DFT results

When ordered Zr0.5Ti0.5N [P-6m2, No. 187] is calculated with PBE, the N(E) within ~0.2 eV of E_F is 0.292 states/eV per atom.
When a (010) slab of WVO4 [Cmmm, No. 65] (13.7 Å film) is calculated with WC (remark: doubtful: it includes the strain energy of another functional's geometry), the surface energy σ is 0.9 J/m2.
When an I-on-Cl substitution (I_{Cl}) in K2O6BrCl [R3m, No. 160] (1 in 4) is calculated with PBEsol, the substitution energy is -1.2 eV.
When MgCd2Zn2Te5 [R3m] is calculated with PET-OMat-S+D3(BJ) (machine-learned potential), the C44 is 12.32 GPa, the Poisson's ratio (Hill) is 0.347, the longitudinal wave speed c_L in a polycrystal is 3.393 km s⁻¹, the aggregate shear-wave velocity V_S is 1.643 km s⁻¹ and the Debye temperature from elastic wave velocities is 173.7 K.
We ran PBE on Ga4Al3BN4As4 [P3m1, No. 156] and found that its N(E) within ~0.4 eV of E_F is 0.120 states/eV per atom.
We ran PBE on La4HfTi3O14 [R-3m, No. 166] and found that its hole effective mass (harmonic mean over directions) is 0.689 m₀ and its mixing energy relative to La2Ti2O7 and La2Hf2O7 in the Fd-3m structure is 2.524 meV/atom.
We ran r²SCAN+rVV10 on a (010) slab of scandium(III) sulfide (Sc2S3) [C2/m, No. 12] (16.4 Å film) and found that its VBM depth below vacuum is 5.7 eV.
When a sheet of MnFeSSe [Pmm2] (1 layer) is calculated with rVV10 (remark: doubtful), the net magnetization is 0.3 Bohr magnetons per atom.
We ran r²SCAN on a neutral vacant Ni site (Va_{Ni}) in D019 ZrNi3 [P63/mmc, No. 194] (24-atom cell, Ni-rich) and found that its defect formation energy is 1.6 eV.
We ran PBE+SOC on ordered KI0.75Cl0.25 [Pm-3m, No. 221] and found that its formation energy is -1.8 eV atom⁻¹.
We ran MS2 on a (0001) slab of C40 tantalum disilicide [P6422, No. 181] (10.9 Å film) and found that its work function Φ is 4.2 eV. In experiments on TaSi2 (P6222), the work function is 4.71 eV (298 K).
We ran LDA on Si2GeC [P3m1, No. 156] and found that its N(E) within ~0.4 eV of E_F is 0.223 states/eV per atom.